Within r²SCAN+D4, triclinic PSOF7 in P-1 (spin polarization neglected) is found to have a density of 2.40 g/cm³.

tetragonal TiNi2ZnSb2 in I-42d was studied in DFT-PBE, where its formation energy equals -0.43 eV per atom.

Within DFT-PBE, orthorhombic SrRu4Rh2As4 in Amm2 is found to have a formation energy of -0.44 eV per atom.

Within DFT-r2SCAN, tetragonal Cr(SO4)Cl in P4/nmm is found to have a density of 3.27 g/cm³, an energy above competing phases of 52 meV/atom and a cohesive energy of 4.37 eV/atom.

Within DFT-HSE06, cubic NaZnAl3As4 in P-43m is found to have a calculated band gap of 1.98 eV.

Within r²SCAN+D3, orthorhombic Ca4SbI5 in Cmmm is found to have a volume of 37.7 Å³ per atom.

monoclinic Hf3Te2S2Br4 in C2/m was studied in r²SCAN+rVV10, where its formation energy equals -1.45 eV per atom.

Within r²SCAN+rVV10, tetragonal LiAlSiSe4 in I-4 is found to have a volume of 23.7 Å³ per atom.

CaMn2Sb2 in I4/mmm was studied in r²SCAN linear response, where its Curie-Weiss temperature by linear response equals -2062 K.

ZrVB4 in P6/mmm was studied in DFT-r2SCAN, where its magnetic moment equals 0.00 μB per atom.

Within r²SCAN+U, hexagonal Ba5Mo2Tc2O15 in P63mc is found to have a formation energy of -2.61 eV per atom.

FeOCl-type zirconium nitride bromide was studied in G₀W₀@r²SCAN, where its calculated excess of the least direct gap over the band gap by G0W0, before the exciton equals 0.00 eV.

Within DFT-r2SCAN, orthorhombic antimony(III) oxyfluoride in Pna21 is found to have a formation energy of -1.87 eV per atom.

Within DD-r²SCANH with spin-orbit coupling, orthorhombic barium orthosilicate is found to have a calculated band gap of 7.96 eV.

Within r²SCAN+D4, tetragonal HfONH in I4/m is found to have a volume of 12.2 Å³ per atom.

Within G₀W₀@r²SCAN, rhombohedral lutetium oxychloride in R-3m is found to have a least direct gap by G0W0 from r2SCAN of 7.17 eV and an excess of the least direct gap over the band gap by G0W0 from r2SCAN of 0.19 eV.

hexagonal LuMgPd in P-62m was studied in DFT-r2SCAN, where its magnetic moment equals 0.00 μB per atom.

trigonal Hf2O in P-3m1 was studied in DFT-HSE06, where its magnetic moment equals 0.00 μB per atom.

trigonal Li5Cu3Re8O32 in P3 was studied in DFT-r2SCAN, where its density equals 2.12 g/cm³, its energy above competing phases equals 38 meV/atom and its cohesive energy equals 5.31 eV/atom.

rhombohedral CaEuO2 in R-3m was studied in DFT-r2SCAN, where its volume equals 15.0 Å³ per atom.

When BaF2 (Fm-3m) is measured, the density is 4.88 g/cm³ (single crystal) and the cohesive energy is 5.31 eV per atom (heats of formation). hexagonal barium fluoride was studied in DFT-r2SCAN, where its density equals 5.77 g/cm³, its energy above competing phases equals 95 meV/atom and its cohesive energy equals 5.35 eV/atom.

Within DFT-r2SCAN, (H3O)Na2(HSO4)(SO4)·H2O in P1 is found to have a calculated band gap of 6.01 eV.

Within DFT-HSE06, tetragonal Cs3Ca2Br7 in I4/mmm is found to have a calculated least direct gap of 5.82 eV.

Within DFT-r2SCAN, hexagonal Co2BiTe in P-6m2 is found to have a formation energy of 0.10 eV per atom.

hexagonal cesium dithionate in P63mc was studied in DFT-r2SCAN, where its formation energy equals -1.78 eV per atom.

Within DFT-r2SCAN, YbThB4C4 in P4/m is found to have a volume of 10.8 Å³ per atom.

Within r²SCAN+U, triclinic La2CrO2Cl4 in P-1 is found to have a volume of 21.9 Å³ per atom.

Within DFT-PBE, tetragonal germanium in P43212 is found to have a formation energy of 0.14 eV per atom.

Within DFT-r2SCAN, rhombohedral ScBC2N2 in R-3m is found to have a density of 2.40 g/cm³, an energy above competing phases of 1005 meV/atom, a cohesive energy of 6.02 eV/atom and a states at Fermi level of 0.19 per eV per atom.

Within DFT-r2SCAN, Ho4CoNi3 in Pm is found to have a volume of 19.6 Å³ per atom.

Within DFT-r2SCAN, BaAl2O(BO3)2 in Cm is found to have a formation energy of -3.04 eV per atom.

hexagonal BaHgOSe in P63mc was studied in DFT-HSE06, where its calculated band gap equals 1.47 eV.